AlNbO4 (#44), +1% biaxial strain parallel to (001) / LDA (remark: doubtful) / electron effective mass 1.49 electron masses
CdZnGe2O6 (#146) / PBEsol / electron effective mass 0.21 electron masses